DFT results

formula  symmetry  functional  result
C$_{17}$H$_{14}$N$_{2}$O$_{4}$  P-1, no. 2  HSE06 hybrid DFT  calculated min. direct gap 3.14 eV; bandgap calculated with spin–orbit coupling (SOC) 3.13 eV
RbPN2  C2/c  r2SCAN meta-GGA  conduction-band density-of-states effective mass 0.45 mₑ; effective DOS N$_{c}$ (T = 300 K) 7.6e+18 cm^-3; E$_{CB2}$ − E$_{CB1}$ 1.88 eV; valence-band hole effective mass 2.1 mₑ; m*$_{DOS}$,h 6.1 mₑ; VB effective density of states at 300 K 3.8e+20 cm^-3
Gd4NS3Cl3  P63mc  r2SCAN meta-GGA  average Gd Bader charge 1.98 e; average N Bader charge -1.70 e; average S Bader charge -1.29 e; average Cl Bader charge -0.78 e
Cr$_{3}$Mn$_{5}$  Cmmm, no. 65  r2SCAN meta-GGA  E$_{form}$ 0.02 eV/atom
Sc$_{4}$PS$_{3}$  Cmmm, no. 65  r2SCAN meta-GGA  C44 47.5 GPa; C55 100 GPa; C66 46.3 GPa
Ba$_{3}$FeSbO$_{7}$  I4mm, no. 107  r²SCAN+U shifted to the HSE06 gap  calculated absorption edge offset above E$_{g}$ 0.77 eV; threshold energy for direct absorption of 10 per micrometer 4.18 eV; direct optical absorption coefficient α at λ = 589 nm 0.00 per μm; theoretical maximum power conversion efficiency of a 0.5 μm thick solar cell from direct absorption 1.5 %
Zr$_{3}$Rh  P4/mmm, no. 123  r2SCAN meta-GGA  atomic volume 20.2 Å³ per atom
PuSeS  P2$_{1}$/c, no. 14  r2SCAN meta-GGA  barycentre of the filled part of the S 3p band referenced to the Fermi energy -3.58 eV